| crystal | case | functional | remark | result |
|---|---|---|---|---|
| bare W(100) slab | one impact of a neutral 25 eV He atom, incident along the normal, on a line that passes 1.41 Å from W at the top and 1.74 Å from W at the top, slab at 0 K, depths below the host's highest atom, negative above it | r2SCAN molecular dynamics | one trajectory, not a mean | kinetic energy of the slab (at 0.4 fs) 0.00 eV; kinetic energy of the slab (at 2.3 fs) 0.00 eV; kinetic energy of the slab (at 4.1 fs) 0.00 eV; kinetic energy of the slab (at 6 fs) 0.00 eV; kinetic energy of the slab (at 8 fs) 0.00 eV; kinetic energy of the slab (at 10.1 fs) 0.03 eV |
| bare Pt(111) slab | one impact of a neutral 14.3 eV Xe atom, incident at 45° from the normal, on a line that passes 1.84 Å from Pt at the top and 1.91 Å from Pt at the top, slab at 0 K, depths below the host's highest atom, negative above it | r2SCAN molecular dynamics | one trajectory, not a mean | kinetic energy of the slab (at 251.2 fs) 1.93 eV; kinetic energy of the slab (at 292.6 fs) 2.44 eV |